crystal; symmetry; theory; result
tetragonal Ir3 Ni1; I4/mmm; r2SCAN meta-GGA; "⟨q_Bader⟩(Ni) 0.40 e; ⟨q_Bader⟩(Ir) -0.13 e"
monoclinic Au1 Cl4 P1; P2₁/c; r2SCAN+rVV10; "⟨q_Bader⟩(Au) 0.17 e; ⟨q_Bader⟩(P) 2.00 e; ⟨q_Bader⟩(Cl) -0.54 e"
monoclinic I1 Ni1 Th1; C2/m; r2SCAN+rVV10; "⟨q_Bader⟩(Ni) -1.03 e; ⟨q_Bader⟩(Th) 1.69 e; ⟨q_Bader⟩(I) -0.66 e"
monoclinic Ni7 V5; C2/m; r2SCAN meta-GGA; "⟨q_Bader⟩(V) 0.90 e; ⟨q_Bader⟩(Ni) -0.64 e"